DFT results

interstitial C in the Si4O5N2/Si(001) interface region, 0.7 Å into the Si from interface 2, bonded to 1 H + 3 Si at charge +2, bonded to 3 Si at charge -2 / HSE06 (remark: one site in one model; its rebonding leaves an atom further out short of a bond; this method missed its lab check) / isotropic Si-29 hyperfine coupling of the atom with the most spin (charge state -1): -226.2 MHz
the aqueous cleavage of the Si-N bond of Si(OH)3-NH2 (a cluster model of silicon nitride) by H3PO4, no further explicit waters, etchant at 1 mol/L, associative path / B3LYP-D4/C-PCM (remark: this method missed its lab check; ωB97M-V's Si-N barriers are far below those from measured etch rates) / Gibbs energy rise at 25 °C (between the two points that set ωB97M-V's barrier): 18.3 kJ/mol